DFT results

Q: What does r2SCAN give for NaTlF4 (I41/amd)?
A: The ΔHf is -2.38 eV per atom.